Simulation summary

surface step CHCCCH$_{2}$CHC* + O* → CHCCCHCHC* + OH* on the (211) face of rhodium by RPBE//rev-vdW-DF2 (remark: not checked against measurements) → Δ$_{r}$E for separately adsorbed species -0.12 eV
a-GaZnO (Ga:Zn = 1:5), hydroxyl's O at interstitial H (charge -1; with two electrons trapped on metals) by HSE06 on r2SCAN geometries (remark: such values missed their lab check; a learned potential made the glass; some sites may ionize in a larger cell; most sites include a lasting rearrangement of the glass; most sites are probably less stable than at charge +1) → site-averaged magnitude of C_Q for ¹⁷O (8 sites) 5.38 MHz, smallest absolute ¹⁷O quadrupole coupling constant C_Q among 8 sites 4.73 MHz, maximum magnitude of the ¹⁷O quadrupolar coupling constant C_Q over 8 sites 6.86 MHz, variability (1 SD) in the magnitude of the ¹⁷O QCC (C_Q) across 8 sites 0.69 MHz
surface decomposition of RuCl$_{2}$* to RuCl* + Cl* on the Al termination of RuAl(100) by optB88-vdW//rev-vdW-DF2 (remark: the same calculation in rev-vdW-DF2 missed its lab check) → intrinsic activation energy of the surface step, from the adsorbed reactant 0.27 eV
zero-bias MIM junction of FE HfO$_{2}$(001) (Pca2_1) with Mo(110) on both sides, 6 cation planes thick, bcc Mo strained to fit the film, abrupt single-domain model, polarization counted from cubic fluorite by r2SCAN+rVV10 (remark: not checked against measurements; the film is so thin that its interfaces distort its middle) → out-of-plane polarization change ΔP$_{z}$ from cubic fluorite to the film-center structure at zero field 58.0 μC/cm2, electric displacement D at the film center 58.7 μC/cm2, out-of-plane strain at the film center relative to bulk with the same in-plane lattice parameters -0.5 %
Zr(NEtMe)4 adsorbed on Si(100)-(2×1), with one F on each dimer atom, coverage 0.42 per nm², intact by rev-vdW-DF2//r2SCAN+rVV10 (remark: not checked against measurements; partly dissociated, with a bond stretched by over 18%; at best metastable, as a reacted form is lower in r2SCAN+rVV10) → E$_{ads}$ (negative for stable adsorption) -1.40 eV
polar orthorhombic (Pca21) HfO2 with Al on 6.25% of the cation sites and V on 6.25% of the cation sites, stress-free, one quasi-random Hf28Al2V2O64 cell, single domain, axis 1 the long one and 3 along the polarization as counted from fluorite by r2SCAN meta-GGA (remark: not checked against measurements; uncertain, as one strain is very soft) → piezoelectric modulus d$_{33}$ -6.3 pm/V, piezoelectric modulus d$_{31}$ -20.3 pm/V, piezoelectric modulus d$_{32}$ 1.6 pm/V, piezoelectric modulus d$_{15}$ -30.2 pm/V, piezoelectric modulus d$_{24}$ 9.6 pm/V
amorphous In-Ga-Zn oxide (In:Ga:Zn = 4:1:1), O atom (bonded to 3 In; 2.81 Å from the defect) at interstitial H (charge +1; as a hydroxyl; nearest metals In at 2.6 Å, Zn at 2.6 Å, In at 2.7 Å, In at 2.8 Å and Ga at 3.2 Å) by LAK on r2SCAN geometries (remark: such values missed their lab check; a learned potential made the glass) → C_Q (e²qQ/h) of ¹⁷O 5.60 MHz
antipolar Pbca-Hf$_{0.5}$Zr$_{0.5}$O$_{2}$ with 6.25% of the host cations replaced by lanthanum and 1.56% of the oxygen sites left vacant to compensate, clamped to the polar phase's (111) plane at +1% biaxial strain, in its own lowest orientation, one quasi-random Hf15Zr15La2O63 cell by HSE06 on r2SCAN+rVV10 geometries (remark: not checked against measurements) → theoretical energy band gap (counting any defect levels) 5.22 eV
unmodified (10-10) surface of B4-type (wurtzite) ZnO, reaction ZnCl2(N2H4)* + 2 H* (on O) → Zn vacancy holding 2 H + ZnCl2(N2H4)(g) at a top Zn atom (originally bonded to 3 O), 1.34 nm² cell by RPBE//r2SCAN+rVV10 (remark: not checked against measurements; a state may be metastable) → energy change on desorption of the etch product 1.69 eV
Mo(N(CH$_{3}$)$_{2}$)* → Mo* + N(CH$_{3}$)$_{2}$* on Mo(321) by harmonic transition-state theory on optB88-vdW//rev-vdW-DF2 (remark: the same calculation in rev-vdW-DF2 missed its lab check on barriers) → log10(k$_{1}$/s⁻¹), forward step, T = 200 °C 9.0, log10(k$_{1}$/s⁻¹), forward step, T = 300 °C 9.7, log10(k$_{1}$/s⁻¹), forward step, T = 400 °C 10.1, log10 of the reverse reaction rate per site in s⁻¹ at unit coverages and 300 °C 6.3
amorphous InSnZnO with metal composition In:Sn:Zn = 3:1:2 in atomic ratio by DD-PBE0 (remark: a learned potential made the glass; not checked against measurements) → high-frequency relative permittivity (ε$_{∞}$) 3.98
gaseous AlF by PBE0-D3(BJ) → dipole moment of the molecule, μ 1.47 D, highest occupied molecular orbital eigenvalue, ε$_{HOMO}$ -7.19 eV, theoretical H-L gap 5.79 eV, zero-point vibrational energy (ZPVE) 4.7 kJ/mol, S°(298 K) 215 J/(mol K), strongest IR band position (harmonic) 778 cm^-1